Simulation summary

A two-dimensional structure of Ta2Se was studied in r2SCAN+SOC, where its density of states within about 0.4 eV of the Fermi energy equals 0.558 states/eV per atom.
Cl incorporated on the Se sublattice in Y8SiSe3S4 [#166] (site fraction 1/6) was studied in DFT (LDA), where its density of states within about 0.4 eV of the Fermi energy equals 0.386 states/eV per atom.
Mn incorporated on the Ag sublattice in AgInSe2 (silver indium selenide) [#166] (site fraction 1/7) was studied in DFT-r2SCAN, where its density of states within about 0.4 eV of the Fermi energy equals 0.101 states/eV per atom, its spin polarization ratio near the Fermi energy equals 1.76 %, its total spin magnetic moment of the cell equals 5.048 μB and its largest single-site spin moment (m_max) equals 4.566 μB.
Ti4In2CO [#164] was studied in DFT-r2SCAN, where its density of states within about 0.4 eV of the Fermi energy equals 0.530 states/eV per atom.